compound & case & theory & remark & ⁶⁷Zn quadrupolar coupling constant C_Q [MHz] & quadrupole asymmetry parameter η \\
\hline
amorphous InGaZnO4 of low density (5.53 g/cm³) & Zn atom (bonded to 4 O; 2.56 Å from the defect) at interstitial H (charge +1; as a hydroxyl; nearest metals Ga at 2.3 Å, Zn at 2.6 Å, Zn at 2.7 Å, Ga at 2.9 Å and In at 3.1 Å) & DFT-r2SCAN & such values missed their lab check; a learned potential made the glass & 27.1 & 0.31 \\